First-principles data

We ran DFT-HSE06 on V_O near the Al$_2$SiO$_5$/GaN(0001) interface (interface 2: N-polar GaN (000-1) vs. amorphous Al$_2$SiO$_5$, site 1.1 Å inside the Al$_2$SiO$_5$, bonded to 2 Al + 1 Si) (remark: one site in one model; a lower structure may be missing; this method missed its lab check; includes rebonding) and found that its mass-weighted displacement ΔQ between charge states +2 and 0 is 9.2 amu^½ Å.

We ran DFT-r2SCAN on $\mathrm{N_{O}}$ in theta-aluminum oxide (O site in a shell of 4 Al, mean radius 1.93 Å, charge states 0 and -1 with net moments of 1 μB and 0 μB respectively, the 0 state being metastable) and found that its mass-weighted displacement ΔQ between charge states 0 and -1 is 1.71 amu^½ Å and its maximum atomic displacement between charge states 0 and -1 is 0.16 Å.

We ran DD-r²SCAN on Sr on Hf's site in HfO2 (Pca21) (net spin 2 μB at charge +2 and 1 μB at charge +1, in a metastable form at charge +1) (remark: the same atoms are lower as another defect) and found that its mass-weighted displacement ΔQ between charge states +2 and +1 is 3.35 amu^½ Å and its maximum atomic displacement between charge states +2 and +1 is 0.20 Å.

We ran DFT-HSE06 on Mo on Cd's site in zinc-blende CdTe (F-43m) (net spin 3 μB at charge +1 and 4 μB at charge 0) and found that its mass-weighted displacement ΔQ between charge states +1 and 0 is 6.08 amu^½ Å and its maximum atomic displacement between charge states +1 and 0 is 0.23 Å.